Calculated properties

Compound & Symmetry & System & Functional & Remark & Result \\
\hline
delafossite YCuO₂ & R3̄m, rhombohedral & point defect W_Cu, substitution level 1/13 & DD-RSH-CAM & - & calculated gap between the highest occupied and lowest unoccupied levels 2.541 eV; net spin magnetisation per cell 1 μB; largest single-site spin moment (m_max) 0.703 μB \\
KSmS₂ & R3̄m, rhombohedral & (112̄0)-oriented surface, 4.1 Å slab & GGA-PBEsol & - & surface energy 0.60 J/m2 \\
Ge3C & R-3m & (11-20) surface, 9.1 Å film & r²SCAN+D3(BJ)-ATM & - & surface energy 0.83 J/m2 \\
SrAu3 & R-3m & (11-20) surface, 11.7 Å film & TM & doubtful: it includes the strain energy of another functional's geometry & surface energy 0.98 J/m2 \\